Simulation summary

formula  case  method  remark  net Ni deposition per ALD cycle at 100 °C [atoms/nm²]  net Si deposition per ALD cycle at 100 °C [atoms/nm²]
thermal ALD of Ni2Si on Ni-terminated δ-Ni2Si(100) (axes b < a < c) from NiCp(NO), then Si2H6  doses: 10 Pa for 2 s then 100 Pa for 10 s, with 5 s purges  a mean-field microkinetic model on r2SCAN+rVV10//rev-vdW-DF2 (worse than guessing on published processes)  this model missed its lab check; the precursor already loosens a ligand as it lands; the model has no sink for the precursor's carbon, so any that stays limits growth; saturation is unsure, as dense layers rebuild the surface; self-limited growth, off the film's composition, with solid Si3N4 favoured  1.4  2.9